Computed values

Mg4As2Te (P-6m2) | revPBE+D3(BJ) | softest optical mode frequency at q = 0 (negative if unstable) -115.6 cm⁻¹